r²SCAN ΔSCF on r²SCAN+rVV10 geometries run on surface-fluorinated (111)-oriented bixbyite Y2O3 (fluorine areal density 9.3 nm⁻²), surface Y atom (bonded to 4 O and 2 F; 0.9 Å below the surface's top heavy atom) (remark: its lab check passed, but had no case like this; one of several forms of this termination; its calibration, in a metal, may not carry over; less sure for a transition metal in a compound) finished: Y 3d5/2 binding energy (referenced to the vacuum level, calibrated to one measured line) = 161.91 eV